{"compound": "Al-doped (11-21)[1-100] symmetric tilt GB in hcp Ru", "system": "one solute atom per 0.84 nm²", "method": "r2SCAN meta-GGA", "remark": "this method missed its lab check", "energy change on moving the solute from a substitutional site in bulk Ru to the most stable segregation site [eV]": -0.57}
{"compound": "Co at the coincidence interface of Ru(0001) with Ta-terminated WC-type TaN(0001)", "system": "substituting on the most open Ru site, one solute atom per 1.01 nm², matched at 16:13 surface cells, rotated by 13.9°, TaN strained by 2.2% and 2.2%", "method": "r2SCAN meta-GGA", "remark": "not checked against measurements; an idealized interface, with no sites tried inside the TaN", "segregation energy relative to a substitutional site in bulk Ru (negative = favorable segregation) [eV]": -0.24}
{"compound": "interfacial Co in the Ru(0001)/Ti-TiN(111) coincidence interface (Ti-terminated TiN)", "system": "one solute atom per 1.01 nm², matched at 16:13 surface cells, rotated by 13.9°, TiN strained by 0.3% and 0.3%", "method": "DFT (PBEsol)", "remark": "not checked against measurements; an idealized interface, with no sites tried inside the TiN", "energy change on moving the solute from a substitutional site in bulk Ru to the most stable segregation site [eV]": -0.42}